Calculated properties

We ran r2SCAN + a Boltzmann size-effect model on NiCuSb2 (space group P-3m1) ((11-20) top surface, current in that plane and perpendicular to [0001], single crystal with fully diffuse surfaces) (remark: not checked against measurements; its bulk resistivity comes from a calculation that missed its lab check) and found that its thin-film resistivity at 295 K (5 nm thick) is 19.6 μΩ cm, its thin-film resistivity at 295 K (10 nm thick) is 13.9 μΩ cm and its thin-film resistivity at 295 K (20 nm thick) is 10.8 μΩ cm.
When alpha-ThSi2-type LaSi2 (space group I41/amd, No. 141) ((111) single crystal, transport along [1-10], fully diffuse surface scattering (p = 0)) is calculated with r2SCAN + a Boltzmann size-effect model (remark: not checked against measurements; its bulk resistivity comes from a calculation that missed its lab check), the thin-film resistivity at 295 K (5 nm thick) is 36.9 μΩ cm, the thin-film resistivity at 295 K (10 nm thick) is 29.5 μΩ cm and the thin-film resistivity at 295 K (20 nm thick) is 25.6 μΩ cm.
We ran r2SCAN + a Boltzmann size-effect model on AlB2-type VB2 ((10-11) single crystal, transport along [-12-10], fully diffuse surface scattering (p = 0)) (remark: not checked against measurements; its bulk resistivity comes from a calculation that missed its lab check) and found that its thin-film resistivity at 295 K (5 nm thick) is 17.0 μΩ cm, its thin-film resistivity at 295 K (10 nm thick) is 13.0 μΩ cm and its thin-film resistivity at 295 K (20 nm thick) is 10.9 μΩ cm.
We ran r2SCAN + a Boltzmann size-effect model on epsilon1-Cu3Ge ((100) top surface, current along [001], single crystal, fully diffuse surfaces, setting with a < b) (remark: not checked against measurements; its bulk resistivity comes from a calculation that missed its lab check) and found that its thin-film resistivity at 295 K (5 nm thick) is 18.6 μΩ cm, its thin-film resistivity at 295 K (10 nm thick) is 14.2 μΩ cm and its thin-film resistivity at 295 K (20 nm thick) is 11.8 μΩ cm.